Simulation summary

Within DFT (PBEsol), KFe2As2 (space group I4/mmm, No. 139) (+0.5% [100] uniaxial strain) is found to have a net spin moment of 0.28 μ_B/atom.
Within DFT (r2SCAN), TlNiSnO4 (space group P-3m1, No. 164) is found to have a net spin moment of 0.00 μ_B/atom.
CoAg3 (space group R-3m, No. 166) was studied in AM05, where its net spin moment equals 0.42 μ_B/atom.
Co6PtNi (space group P-6m2, No. 187) was studied in DFT-LDA, where its net spin moment equals 1.34 μ_B/atom.